First-principles data

formula  symmetry  method  result
Ca2NiGa3Al4  P-4m2, No. 115  PBEsol  DOS near E_F (about ±0.2 eV) 0.368 states/eV per atom
La2NiAlO6  R-3, No. 148  r2SCAN  DOS near E_F (about ±0.2 eV) 0.290 states/eV per atom; near-E_F spin polarization 100 %; max. atomic spin moment m_s 0.996 Bohr magnetons